α-Al2O3 in R-3c, P on O's site, charge 0, spin 1/2, about C2 symmetry, nucleus: Al with 5 O at 1.78 to 2.12 Å and 1 P at 2.12 Å, 2.12 Å from the atom with the most spin, mean of 2 alike
functional: HSE
remark: the isotropic part lacks core polarization
²⁷Al isotropic hyperfine coupling constant: -22.7 MHz
axial hyperfine coupling constant b of ²⁷Al with A∥ = a + 2b: 1.06 MHz

aluminum nitride (AlN), N_{Al}, charge -3, spin 1/2, about C1 symmetry, nucleus: Al with 4 N at 1.83 to 1.90 Å, 3.64 Å from the atom with the most spin
functional: PBEsol on HSE06 geometries
remark: the isotropic part lacks core polarization
²⁷Al isotropic hyperfine coupling constant: 6.42 MHz
axial hyperfine coupling constant b of ²⁷Al with A∥ = a + 2b: 0.54 MHz